[r2SCAN+rVV10] C6H5IO (P212121, #19): iodine 5p occupation number per atom = 4.9, normalized first moment of the occupied I 5p projected density of states about the VBM = -1.55 eV
[r2SCAN+rVV10] Sr3CaY3Te8 (R-3m, #166): Im ε_inter at ħω = 0.5 eV = 0.16, Im ε_inter at ħω = 0.75 eV = 0.09, Im ε_inter at ħω = 1 eV = 1.2, Im ε_inter at ħω = 1.25 eV = 0.32, Im ε_inter at ħω = 1.5 eV = 0.10, Im ε_inter at ħω = 2 eV = 0.40